compound & space group & case & method & remark & result \\
\hline
beta-SiC & - & F_C, 3C polytype, charge +2, spin 1/2, about C3v symmetry, nucleus: C with 4 Si at 1.87 to 1.89 Å, 3.57 Å from the atom with the most spin, mean of 3 alike & PBEsol on HSE06 geometries & probably depends on the cell's size & A_iso(¹³C) 12.6 MHz; ¹³C anisotropic hyperfine parameter b (A∥ = a + 2b) 0.06 MHz; local spin population from Voronoi analysis 0.002 electrons \\
C & Fd-3m & V_C-O_C associate, charge -1, spin 3/2, about Cs symmetry, nucleus: C with 4 C at 1.54 to 1.56 Å, 4.71 Å from the atom with the most spin, mean of 2 alike & HSE06 hybrid DFT & the ground state is unsure & A_iso(¹³C) 9.65 MHz; ¹³C anisotropic hyperfine parameter b (A∥ = a + 2b) 1.28 MHz; local spin population from Voronoi analysis 0.029 electrons; l = 0 projected spin population in the atom's PAW sphere 0.004 electrons; spin-up minus spin-down p occupation in the atom's PAW sphere 0.018 electrons \\